DFT results

When lutetium yttrium aluminum oxide (LuYAl2O6) (R32) is calculated with DFT-PBE, the formation energy is -3.31 eV atom⁻¹.

When platinum copper aluminum arsenide (PtCuAlAs) (Pmn21) is calculated with MACE-MPA-0 (machine-learned potential) (remark: doubtful: it relaxed to a cell whose proportions differ from the given one's by over 8%), the formation energy is -0.35 eV atom⁻¹.

When scandium gallium oxide (ScGaO3) (C2/m) is calculated with DFT (LDA) (remark: doubtful: it includes the strain energy of another functional's geometry), the formation energy is -2.95 eV atom⁻¹.

When scandium lutetium aluminum sulfide (ScLuAl2S6) (P21/c) is calculated with DFT (r2SCAN), the formation energy is -1.60 eV atom⁻¹.